Simulation summary

CHCHCCHCHCHCC(ads) on Rh(100) | optB88-vdW//rev-vdW-DF2 (remark: the same calculation in rev-vdW-DF2 missed its lab check) | formation energy ΔEf with respect to gaseous CH4 and H2: 6.99 eV
COOH(ads) on Ir(100) | r2SCAN+rVV10//rev-vdW-DF2 (remark: the same calculation in rev-vdW-DF2 missed its lab check) | formation energy relative to H2O(g), CH4(g) and H2(g): 0.85 eV